DFT results

Pmmn RuB2(100) on Fm-3m Au(110), fit 3; r2SCAN+rVV10; interface separation energy: 2.63 J/m^2; shortest interatomic distance across the interface: 2.12 angstrom; work function of RuB2 minus that of Au: 0.0931 eV
TiAl(110) [P4/mmm] on top of Cr(110) [Im-3m]; r2SCAN+rVV10; interface separation energy: 3.86 J/m^2; shortest interatomic distance across the interface: 2.60 angstrom; work function of TiAl minus that of Cr: -0.618 eV
ErSi on a Ge(001) substrate; r2SCAN with HSE06 band edges (remark: this method failed a lab check: a barrier's change between two contacts on one III–V crystal; this method failed a lab check: a barrier's change between two nitrides or other such compounds on Si or Ge; 4f levels left out); electron barrier height: 0.401 eV; hole barrier height: 0.251 eV
Fd-3m LaMg2(110) on F-43m ZnTe(110); r2SCAN+rVV10 with HSE06 band edges (remark: this method failed a lab check: a barrier's change between two metals on one substrate); electron barrier height: 0.882 eV; hole barrier height: 1.15 eV
CdSe(110) [F-43m] on top of SiO2(10-10) [P3_221], fit 3; r2SCAN+rVV10; shortest interatomic distance across the interface: 2.10 angstrom
R-3m NaTmS2(0001) on Pnma SrIn2O4(100); r2SCAN+rVV10; interface separation energy: 1.29 J/m^2; shortest interatomic distance across the interface: 2.17 angstrom; interface dipole barrier: -0.593 eV
P63/mmc MoSe2(0001) on P63/mmc GaS(0001); r2SCAN+rVV10 with HSE06 band edges; hole barrier from MoSe2 into GaS: 0.910 eV; electron barrier from GaS into MoSe2: 0.0337 eV
Ag2GeTe3 (space group Imm2); r²SCAN; W_adh with a sapphire (0001) substrate from r²SCAN: 0.19 J/m^2; r2SCAN interface energy with α-Al2O3(0001): 1.90 J/m^2; W_adh/(2γ_film) on a sapphire(0001) substrate calculated with r²SCAN: 0.46